Simulation summary

OFR2 gives YCo2Si2 (I4/mmm) (under 10 GPa) a density of states within about 0.2 eV of the Fermi level of 0.482 states/eV per atom.